DFT results

[r2SCAN+rVV10] bare α-quartz SiO₂(0001) with a siloxane-bridged termination, gain peak (mostly the antisymmetric C-H stretch of CH3 bonded to Si) in the infrared difference spectrum (after less before, reacting groups only, field normal to the surface, 20 cm-1 line width) of the step SiMe3(NMe2) → SiMe3* + NMe2*, 1.4 nm² cell (remark: not checked against measurements; the product may have lower forms): infrared intensity gained (per cell, as that of one line of the same height) = 16 km/mol
[r2SCAN+rVV10] Ru(0001), with a quarter layer of O in hcp hollows (2×2), gain peak (mostly the C-H stretch of CH3 bonded to N; the 3rd highest in wavenumber of 3 such) in the infrared difference spectrum (after less before, reacting groups only, field normal to the surface, 20 cm-1 line width) of the step Hf(NMe2)4 → Hf(NMe2)3* + NMe2*, 1.0 nm² cell (remark: not checked against measurements; the product may have lower forms): infrared intensity gained (per cell, as that of one line of the same height) = 2.5 km/mol